Computed values

When HfIrGe [Pnma] is calculated with r2SCAN meta-GGA, the net spin moment is 0.00 μB/atom.
We ran r2SCAN+U+rVV10 on orthorhombic La3VO6 [#36] (remark: the magnetic order is undecided) and found that its net spin moment is 0.20 μB/atom.
We ran r2SCAN+rVV10 on Y5Tl3 [P63/mcm] and found that its net spin moment is 0.00 μB/atom.
We ran r2SCAN meta-GGA on orthorhombic Mg15Hf48MnN16 [#42] (remark: the magnetic order is undecided) and found that its net spin moment is 0.00 μB/atom.
When orthorhombic YSc2Si4 [#71] is calculated with r2SCAN meta-GGA, the net spin moment is 0.00 μB/atom.
We ran r2SCAN+rVV10 on orthorhombic BaFeF5 [#19] and found that its net spin moment is 0.00 μB/atom.
We ran r2SCAN+rVV10 on orthorhombic RbCu2VS4 [#40] and found that its net spin moment is 0.00 μB/atom.
When monoclinic MgTi2O2(PO4)2 [#14] is calculated with r2SCAN meta-GGA, the net spin moment is 0.00 μB/atom.
When monoclinic TiMo3As4 [#6] is calculated with r2SCAN meta-GGA, the net spin moment is 0.00 μB/atom.
When tetragonal VNi12Ge3 [#123] is calculated with r2SCAN meta-GGA, the net spin moment is 0.00 μB/atom.
We ran r2SCAN meta-GGA on monoclinic KAsSe2 [#9] and found that its net spin moment is 0.00 μB/atom.
We ran r2SCAN meta-GGA on monoclinic Na3ZrTaSi3O12 [#9] and found that its net spin moment is 0.00 μB/atom.
When trigonal ZrNb3Al2C2 [#156] is calculated with r2SCAN meta-GGA, the net spin moment is 0.00 μB/atom.
We ran r2SCAN meta-GGA on monoclinic Cs6Ge2O7 [#14] and found that its net spin moment is 0.00 μB/atom.
When triclinic Ba7MnW8O32 [#1] is calculated with B3LYP (remark: the magnetic order is undecided), the net spin moment is 0.10 μB/atom.
We ran vdW-DF3-opt2 on rhombohedral HgAl2S2 [#166] and found that its net spin moment is 0.00 μB/atom.